r2SCAN meta-GGA predicts that a Cs-on-Rb substitution (Cs_Rb) (12-fold site) in Rb3ErP2O8 (P-3m1) (with 16.7% cesium) (remark: doubtful) has a computed widest DOS gap near the Fermi level EF of 2.937 eV.
EV93 gives a sheet of BSe (P-3m1) (2 layers) a harmonic mean of the directional hole effective masses of 8.415 m_0.
r2SCAN meta-GGA gives a Fe-on-Pt substitution (Fe_Pt) (site 1 of 2) in Co13Pt3 (P-6m2) (1 out of 9) an average DOS within approximately ±0.4 eV of the Fermi level of 0.803 states/eV per atom, a spin polarization near EF of -67.81 %, a total spin moment ms of the cell of 78.96 Bohr magnetons and a largest local spin magnetic moment μ_spin of 3.010 Bohr magnetons.
PBEsol+SOC gives fluorite NpO2 (remark: doubtful: the moment doesn't fit the electron count, so bands are partly filled on this k-mesh) a largest local spin magnetic moment μ_spin of 2.742 Bohr magnetons and a maximum absolute local orbital moment of 2.411 Bohr magnetons.
WC predicts that a La-on-Ba substitution (La_Ba) (site 1 of 2) in Ba3ScRu2O9 (P-3m1) (1 out of 6) has an average DOS within approximately ±0.4 eV of the Fermi level of 0.535 states/eV per atom, a total spin moment ms of the cell of 0.000 Bohr magnetons and a largest local spin magnetic moment μ_spin of 1.004 Bohr magnetons.
HSE06 hybrid DFT gives a neutral Pd-on-Y antisite in Y2PdGe2 (P4/mbm) (30-atom cell) an average DOS within approximately ±0.4 eV of the Fermi level of 0.430 states/eV per atom.
r2SCAN meta-GGA predicts that a neutral missing O atom (v_O) (next to 1 Te) in SrTeO4 (C2/c) (24-atom cell, chemical potentials of the pure elements) has a formation energy E_f of 1.73 eV.
MS2 predicts that K4Pt2Te3Se (Cm) (remark: doubtful: it includes the strain energy of another functional's geometry) has a formation energy from the elements of -0.85 eV/atom.